DFT results

GeSSe in P3m1, +0.5% uniaxial strain along [1-100] by PBE+D3(BJ) → strain energy 0.195 meV atom⁻¹, uniaxial normal stress (compression negative) 0.609 GPa
HfSiC2 in R3m by PBE → mh* (harmonic average over directions) 1.306 mₑ, c11 284.0 GPa, c12 90.04 GPa, c13 94.14 GPa, c33 361.1 GPa